Computed values

With r2SCAN+U+rVV10, we obtain for BiCuNi$_{2}$O$_{6}$ [R3, no. 146] a largest atomic moment of 1.68 μB, a magnetisation of 0.22 T and a lead of parallel spins over the best other order of -47.1 meV per magnetic atom.
With DFT-r2SCAN, we obtain for a (203) slab of Mn$_{2}$ZnAl$_{3}$ [Pmma, no. 51] a work function of 4.39 eV.
With DFT-r2SCAN, we obtain for Zr$_{5}$B$_{4}$ [Immm, no. 71] (remark: the magnetic order is undecided) a largest atomic moment of 0.15 μB, a magnetisation of 0.06 T and a size of the spin polarisation at Fermi level of 16 %.
With DFT-r2SCAN, we obtain for Ta$_{2}$MoC$_{2}$ [R3m, no. 160] a volume of 12.3 Å³ per atom.
Calculations on Cu$_{2}$SnTaTe$_{5}$ [P2, no. 3] with r2SCAN+rVV10 yield a volume of 28.7 Å³ per atom.
Calculations on As$_{4}$Te$_{4}$ICl$_{3}$ [R3m, no. 160] with r2SCAN+rVV10 yield an energy of formation of -0.33 eV per atom.
With DFT-r2SCAN, we obtain for Mn$_{3}$RuIr$_{2}$Si$_{3}$ [Amm2, no. 38] a bulk modulus of 192 GPa.
Calculations on ReIr$_{2}$ [I4$_{1}$/amd, no. 141] with DFT-r2SCAN yield a volume of 14.3 Å³ per atom.